With r2SCAN+rVV10, we obtain for Cs2AgI [Cmcm] a DOS at E_F with SOC of 0.11 per eV per atom.
With DFT (r2SCAN), we obtain for CaMgMo2O8 [I-4m2, No. 119] a V_zz at the Ca nucleus of 5.18 ×10²¹ V/m², a Ca-site field-gradient asymmetry parameter of 0.00, a size of the Ca NMR quadrupolar coupling C_Q of 5.11 MHz, a highest pure quadrupole resonance frequency of calcium of 1.09 MHz, a V_zz at the Mg nucleus of 1.46 ×10²¹ V/m² and a Mg-site field-gradient asymmetry parameter of 0.00.